DFT results

According to r2SCAN+SOC, the (001) surface of orthorhombic GePt4Y in No. 51 (13.7 Å thick film) (remark: doubtful: it includes the strain energy of another functional's geometry) has an E_surf of 0.98 J m⁻².

At the vdW-DF3-opt2 level, antimony at the germanium position in monoclinic Cu2GeHgSe3Te in No. 8 (substituted fraction x = 1/4) shows a near-Fermi-level density of states (DOS, window half-width ≈ 0.4 eV) of 0.205 states/eV per atom.

According to DFT (PBEsol), tetragonal Al3Mn in No. 139 has a highest spin magnetic moment among all atomic sites of 1.828 μ_B.

According to DFT (PBEsol), orthorhombic P4S3Sc8Se in No. 42 has a near-Fermi-level density of states (DOS, window half-width ≈ 0.4 eV) of 0.356 states/eV per atom and an E_mix (ref. Sc2PSe and Sc2PS, both Pmmn) of 3.307 meV atom⁻¹.